Calculated properties

1. c-boron nitride, boron vacancy paired with an oxygen atom occupying a nitrogen lattice site, charge 0, spin 1, about C3v symmetry, nucleus: B with 4 N at 1.56 Å, 2.88 Å from the atom with the most spin, mean of 6 alike: DD-PBE0 on HSE06 geometries isotropic ¹¹B hyperfine coupling a -0.95 MHz, axial ¹¹B hyperfine coupling b (A∥ = a + 2b) 0.36 MHz, quadrupole coupling eQVzz/h of ¹¹B -0.04 MHz, net spin on the atom (in its Voronoi cell) -0.002 electrons